Simulation summary

According to PBE+D3, the (11-20) surface plane of CdHgSSe in R3m (film thickness 4.2 Å) has an electron affinity of 3.9 eV.